crystal; symmetry; system; experiment; method; remark; calculated band gap [eV]
Co4Rh; I4/m; -; -; GGA-PBEsol; -; 0.00
Ni2Ga2Al; P-3m1; -; -; r2SCAN-L; -; 0.00
Te2Se; -; 2D sheet, parallel-stacked bilayer, Te on top of Se; -; HSE12s; -; 0.56
Nd2CdHg; P4/mmm; 1/1 SL; -; MVS; -; 0.00
Au4Ni; I4/mmm; -; -; PBEsol+DMFT; -; 0.00
LaYOs4; F-43m; 1/1 SL; -; HSE; -; 0.00
B2 NiMn; -; -; NiMn (L1_0, P4/mmm): band gap = 0 eV (a metal, no gap); HISS; -; 0.00
neptunyl fluoride; -; 2D sheet, bilayer, parallel stacking, O over O; -; LDA+U; doubtful; 0.00